Simulation summary

Formula & Symmetry & Case & expt. & Theory & Remark & Result \\
\hline
cadmoselite (CdSe) & - & Cu at the Cd position (Cu_Cd) & CdSe (P63mc): defect level above the valence band = 0.64 eV (for Cu, acceptor, on Cd site), defect level above the valence band = 0.64 eV (for Cu, acceptor, Cd site) & HSE06 hybrid DFT & spin-orbit coupling matters here, and is left out; less sure for a partly filled d or f shell; this method missed its lab check & (0/1-) level relative to the valence band maximum 0.65 eV; (0/1-) level's depth below the conduction band minimum 0.93 eV \\
single Pt adatom on the Cu(111) surface & - & - & - & r²SCAN+rVV10 & - & minimum adatom–Cu distance in the ground-state adsorption geometry 2.40 Å; height above the topmost atom of the clean surface at the most stable adsorption site 1.84 Å; Bader charge q in the most favorable site -0.48 e; Hirshfeld spin moment (absolute value) of the adsorbed atom at its global-minimum adsorption site 0.00 μ_B \\
Si–H bond-breaking step for Si(OSiH3)3-H + NH3 in aqueous solution (Si native oxide cluster model) & - & plus 3 explicit H2O, etchant conc. 1 M, proceeding associatively & - & ωB97M-V/C-PCM//B3LYP-D4 & this method missed its lab check & complexation free energy at 25 °C (reactant complex minus separated reactants) 42.4 kJ mol⁻¹; Gibbs energy of the first transition state relative to the separated reactants (Si-N forms and Si-O forms, 25 °C) 86.0 kJ/mol; free energy of the adduct intermediate relative to the isolated reactants at 25 °C 73.7 kJ mol⁻¹; Gibbs free energy of TS2 (Si–H cleavage and 3 H transfers) relative to the separated reactants at 25 °C 140.4 kJ mol⁻¹; relative Gibbs energy of the post-reaction complex (25 °C, separated reactants as zero) -35.8 kJ mol⁻¹ \\
the gas-phase dissociation HfBr(NMe2) → HfBr + NMe2 & - & - & - & PBE0-D3(BJ)//ωB97X-D3(BJ) & not checked against measurements; the spin-orbit correction may lower a closed shell slightly too much & BDE at 0 K 4.09 eV \\
C2H6 on a (2×2)-O overlayer at hcp hollows on Ru(0001), θ_O = 1/4 ML & - & undissociated, 0.99 molecules/nm² & - & r²SCAN+rVV10 & - & surface preparation energy (distortion to the adsorption geometry) 0.02 eV; adsorbate distortion energy 0.05 eV; adsorbate-surface interaction energy relative to the deformed fragments -0.60 eV; non-local van der Waals contribution to the adsorption energy -0.27 eV \\
the gas-phase oxidative addition IrCl(CO)2 + SiH2Cl2 → Ir(SiH2Cl)Cl2(CO)2 & - & - & - & ωB97M-V//ωB97X-D3(BJ) & - & Eckart tunneling correction factor for the highest transition state at 100 °C 1; Eckart tunneling correction factor for the highest transition state at 200 °C 1; Eckart tunneling correction factor for the highest transition state at 300 °C 1; Eckart tunneling correction factor for the highest transition state at 400 °C 1 \\
half-OH, half-H terminated Si(100)-(2×1) surface (one of each per dimer, every OH on the same side of the row) & - & etch step (*Si)2(*SiH)Si(OH) + HBr(g) → (*Si)2SiBr(OH) + *SiH2 (HBr breaking the Si-Si dimer bond), 1.18 nm² surface cell & - & transition-state theory on RPBE//r²SCAN+rVV10 & r2SCAN+rVV10 missed its lab check on barriers & base-10 logarithm of the forward rate per unoccupied site in s⁻¹, from the gas at 1 Torr, 25 °C -15.7; base-10 logarithm of the forward rate per unoccupied site in s⁻¹, from the gas at 1 Torr, 250 °C -7.9; base-10 logarithm of the forward rate per unoccupied site in s⁻¹, from the gas at 1 Torr, 600 °C -3.6 \\
a-HfO2 (6.7 OH/nm²) & - & butanethiol adsorbed, 1.19 nm² supercell & - & transition-state theory on rev-vdW-DF2//r²SCAN+rVV10 & not checked against measurements; one patch of a glass that a learned potential made & activation energy for molecular desorption from the Arrhenius equation at 250 °C 0.83 eV; 150 °C rate constant for desorption as the intact molecule, as log10(k/s⁻¹) 7.9; 250 °C rate constant for desorption as the intact molecule, as log10(k/s⁻¹) 9.8; 350 °C rate constant for desorption as the intact molecule, as log10(k/s⁻¹) 11.1; 450 °C rate constant for desorption as the intact molecule, as log10(k/s⁻¹) 12.0 \\
dehydrated a-SiO2 (strained, exposed Si sites, 1.4 free OH nm⁻²) & - & C atom (in CH3O; bonded to 3 H and O) of reacted Hf(OMe)4 (split into C3H9HfO3 (on O and Si) and CH3O (on Si)), adsorbed at an areal density of 0.69/nm² & - & r²SCAN on r²SCAN+rVV10 geometries & one small patch, and a learned potential made the glass; the surface is metastable, as it has a lower form; other products may be lower & C Bader charge (ground state) 0.49 e; Bader atomic charge q(C) in the core-hole final state, hole charge counted -0.57 e; core-hole-induced increase in the adsorbate's Bader electron count (overestimates CT) 0.08 \\
attack of OH⁻ on Si(CH2SiH3)F2-CH2SiH3 (a cluster representing SiC or SiCO) with Si–C cleavage in water & - & plus 3 explicit H2O, etchant conc. 1 M, proceeding associatively & - & ωB97M-V/SMD//B3LYP-D4 & this method missed its lab check & electronic energy of the pre-reaction complex with respect to the separated reactants -27.3 kJ mol⁻¹; electronic energy of TS1 (Si–O bond formation and H transfer) relative to the separated reactants -26.6 kJ mol⁻¹; Eel(adduct intermediate) − Eel(separated reactants) -101.5 kJ mol⁻¹; electronic energy ΔEel of the second TS (H transfer with rupture of the Si–C bond) referenced to the infinitely separated reactants 31.7 kJ mol⁻¹; electronic energy of the exit-channel complex relative to the separated-reactant asymptote -172.7 kJ mol⁻¹ \\
P21/c-phase HfO2 doped with tin (6.25% of cations) and containing uncompensated oxygen vacancies (1.56% of oxygen sites) & - & cell and ions relaxed to zero stress, single Hf30Sn2O63 SQS cell & - & r²SCAN+rVV10 & - & average effective coordination number of Sn 5.4; average bond distance of Sn to its bonded neighbors 2.164 Å; average effective coordination number of Hf 6.7; average bond distance of Hf to its bonded neighbors 2.123 Å; average effective coordination number of O 3.4; average bond distance of O to its bonded neighbors 2.125 Å \\
intermediate of the gas-phase silylation RuCp2 + SiH4 → Ru(SiH3)Cp + CpH & - & spin singlet, Ru-C retained and Ru-Si formed, other reacting bonds absent & - & ωB97X-D3(BJ) & - & distance between the H and C atoms that become bonded in the reaction 2.46 Å; Mayer bond order of the new H–C bond made by the reaction 0.00 \\
GaAs (001) (beta2(2x4) reconstruction, otherwise clean) & - & reaction H* → H(g) (desorption of a radical) at a surface As atom, a neighbouring As bears nothing, the dimer is a top one, 2.55 nm² cell & - & HSE06-D3(BJ)//r²SCAN+rVV10 & not checked against measurements & desorption energy 1.73 eV \\
symmetric Σ17 (530)[001] tilt boundary in bcc Mo with Cl atoms at the interface & - & 1.15 solutes per nm² of boundary & - & RPBE & the same calculation in r2SCAN missed its lab check & E_seg at the most stable site (reference: most stable site in bulk Mo, negative = bound) -1.77 eV \\
rhombohedral GaInO4Zn & R3m, No. 160 & Fe at the Zn position (Fe_Zn) & - & DD-RSH-CAM & this charge state isn't settled & d_min(Fe–O), q = +3 1.85 Å; Fe off-site displacement, q = +3 0.15 Å; d_min(Fe–O), q = +1 1.91 Å; Fe off-site displacement, q = +1 0.05 Å; d_min(Fe–O), q = 0 2.01 Å; Fe off-site displacement, q = 0 0.09 Å \\
amorphous indium gallium zinc oxide with an atomic ratio of In:Ga:Zn = 2:1:1 & - & O atom (bonded to 3 In and 1 Ga; 2.68 Å from the defect) at an O vacancy holding one H (charge +1; as H on metal; the missing O was bonded to 1 In and 2 Ga; nearest metals Ga at 1.8 Å, In at 2.0 Å, Ga at 2.7 Å, Zn at 3.2 Å and In at 3.3 Å) & - & r2SCAN meta-GGA & not checked against measurements; a learned potential made the glass; without the cell's charged background, about 0.2 eV higher per unit of positive charge; with the core hole its sign may differ & O 1s XPS binding energy shift (initial-state approximation) referenced to the mean of all O sites in the defect-free film 0.21 eV; initial-state contribution to the O 1s binding energy shift, referenced to the same atom with no defect present 0.03 eV \\